Computed values

Q: What does HSE06 on r²SCAN geometries give for a Zn atom (bonded to 4 O at 1.92 to 2.02 Å) in amorphous InGaZnO4 of low density (4.75 g/cm³) (defect-free, quenched sample 3) (remark: such values missed their lab check; a learned potential made the glass)?
A: The quadrupole coupling C_Q of ⁶⁷Zn is -21.4 MHz.